Computed values

## AgAuTi<sub>2</sub> [No. 51]
r²SCAN results
formation enthalpy: -0.28 eV atom⁻¹

## ZnHg<sub>3</sub>STe<sub>3</sub> [No. 160]
PBEsol results
formation enthalpy: -0.21 eV atom⁻¹

## SnSe [No. 166]
r2SCAN+rVV10 results
formation enthalpy: -0.42 eV atom⁻¹
observed: SnSe (Pnma): formation enthalpy = -88.6 kJ/mol, or -0.459 eV/atom

## SnCdCu<sub>2</sub>Se<sub>3</sub>Te [No. 39]
PBEsol results
formation enthalpy: -0.29 eV atom⁻¹

## Pd<sub>4</sub>La<sub>2</sub>As<sub>3</sub>Sb [No. 115]
r2SCAN+SOC results
formation enthalpy: -0.97 eV atom⁻¹

## Zr<sub>4</sub>CaSr<sub>3</sub>O<sub>12</sub> [No. 111]
PBEsol results
formation enthalpy: -3.39 eV atom⁻¹

## AgYSe<sub>2</sub> [No. 166]
PBEsol results
formation enthalpy: -1.17 eV atom⁻¹

## Ni<sub>7</sub>PdPtMn<sub>3</sub> [No. 69]
PBEsol results
formation enthalpy: -0.12 eV atom⁻¹

## CuIr<sub>2</sub> [No. 10]
MACE-MPA-0 (machine-learned potential) results
formation enthalpy: 0.14 eV atom⁻¹

## Pt<sub>6</sub>CoFe [No. 139]
rMS-RPBEl results
remark: doubtful: it includes the strain energy of another functional's geometry
formation enthalpy: -0.18 eV atom⁻¹

## NbAlSc<sub>2</sub>O<sub>7</sub> [No. 12], C2/m order with 0% unlike pairs
AM05 results
remark: doubtful: it includes the strain energy of another functional's geometry
formation enthalpy: -3.01 eV atom⁻¹

## Co<sub>3</sub>MnHf<sub>2</sub> [No. 194]
PBEsol results
remark: not the ground state
formation enthalpy: -0.40 eV atom⁻¹

## Pt2NiGe [Fmmm]
MS1 results
remark: doubtful: it includes the strain energy of another functional's geometry
formation enthalpy: -0.37 eV atom⁻¹

## Ir<sub>2</sub>BC<sub>3</sub> [No. 42]
HSE06 results
formation enthalpy: 0.27 eV atom⁻¹

## C<sub>2</sub>H<sub>10</sub>N<sub>2</sub>Te<sub>5</sub> [No. 18]
r2SCAN+D3(BJ) results
formation enthalpy: 0.06 eV atom⁻¹

## Hf<sub>3</sub>GeC<sub>2</sub> [No. 194]
PBEsol results
formation enthalpy: -0.98 eV atom⁻¹